Simulation summary

[LDA] monoclinic ordered Zr0.5Hf0.5O2 in P2_1, monoclinic (remark: doubtful): hole conductivity effective mass (directional harmonic mean) = 2.801 m_e
[LDA] Ga2In3BN6 in Cm: computed electronic band gap = 0.43 eV
[GGA-PBEsol] SrNi2Ag3 in P6/mmm, +0.5% biaxial strain in the (0001) plane: computed electronic band gap = 0.00 eV
[GGA-PBEsol] Hg5SSe4 in R3m, +1% uniaxial strain along [0001]: cell volume per atom = 28.4 Å^3/atom